{"compound": "CeTi4C2O4", "space_group": "P2/m", "method": "r2SCAN meta-GGA", "calculated energy band gap [eV]": 0.00}
{"compound": "InCd2CuSe4", "space_group": "Cm, #8", "system": "neutral Vac_Se, Se-rich", "method": "r2SCAN+rVV10", "defect formation energy [eV]": 2.06}
{"compound": "SnCa2Se3", "space_group": "C2/c, #15", "method": "r2SCAN meta-GGA", "bulk modulus B [GPa]": 52}
{"compound": "Ir4Si3As2Te3", "space_group": "Pc, #7", "method": "r2SCAN+rVV10", "ρ [g/cm3]": 10.32, "E_hull (compound itself excluded from the hull) [meV per atom]": 22, "E_coh [eV atom⁻¹]": 5.40}
{"compound": "Pt4Si", "space_group": "I41/amd", "system": "(001) surface", "method": "r2SCAN meta-GGA", "WF [eV]": 5.59}
{"compound": "TcAu7PbSb7F48", "space_group": "P1, #1", "method": "r2SCAN+rVV10", "remark": "the magnetic order is undecided", "total magnetic moment per atom [μ_B/atom]": 0.05}
{"compound": "FeLaO3 perovskite", "space_group": "Pnma, #62", "system": "(120) face", "method": "r2SCAN+U+rVV10", "surface energy σ [J m-2]": 1.57}
{"compound": "CuAu-ordered InAgSe2", "method": "r2SCAN+rVV10", "G [GPa]": 12, "E [GPa]": 34}
{"compound": "Zr36Au17C18P", "space_group": "P-6m2", "method": "DFT (PBEsol)", "E_form [eV atom⁻¹]": -0.73}
{"compound": "RhInLi2F8", "space_group": "P2_12_12, #18", "method": "HSE06 hybrid DFT", "calculated energy band gap [eV]": 3.45}
{"compound": "Zn8Be8Ge15OsN32", "space_group": "P-4, #81", "method": "B3LYP", "atomic volume [A^3/atom]": 10.6}
{"compound": "alpha-Ta2C", "space_group": "P-3m1, #164", "system": "(01-11) face", "method": "r2SCAN meta-GGA", "surface energy σ [J m-2]": 2.68}
{"compound": "Ru2B", "space_group": "P6_3/mmc, #194", "method": "r2SCAN meta-GGA", "G [GPa]": 160, "E [GPa]": 412}
{"compound": "Be2GaAlSbAsTe2", "space_group": "R3m", "method": "r2SCAN+rVV10", "bulk modulus B [GPa]": 62}
{"compound": "Pb2K2O3", "space_group": "I2_13, #199", "system": "(301) face", "method": "r2SCAN meta-GGA", "remark": "may be polar", "surface energy σ [J m-2]": 0.53}
{"compound": "HoIr2P2", "space_group": "P-3m1", "method": "r2SCAN meta-GGA", "atomic volume [A^3/atom]": 17.0}
{"compound": "AlGeTe", "space_group": "R-3m, #166", "method": "HSE06 hybrid DFT", "calculated direct band gap [eV]": 1.28, "calculated electronic band gap Eg with SOC included [eV]": 1.21}
{"compound": "W3MnO12", "space_group": "P-1, #2", "method": "r2SCAN+U", "G [GPa]": 51, "E [GPa]": 115}
{"compound": "PtLi2O3", "space_group": "C2/m, #12", "method": "HSE06 hybrid DFT", "atomic volume [A^3/atom]": 9.2}
{"compound": "monoclinic ScBiO3", "method": "r2SCAN meta-GGA", "G [GPa]": 62, "E [GPa]": 153}
{"compound": "W8La3BaSi8C4", "space_group": "P4/mmm, #123", "method": "r2SCAN meta-GGA", "G [GPa]": 121, "E [GPa]": 294}
{"compound": "Ca7Bi2SiO6", "space_group": "Cmcm", "method": "r2SCAN meta-GGA", "atomic volume [A^3/atom]": 19.7}
{"compound": "Tm4Si2O7S3", "space_group": "I4_1/amd, #141", "method": "HSE06 hybrid DFT", "remark": "4f levels left out", "calculated energy band gap [eV]": 3.65}
{"compound": "Rh4CoNiO8", "space_group": "F-43m, #216", "method": "r2SCAN meta-GGA", "G [GPa]": 53, "E [GPa]": 147}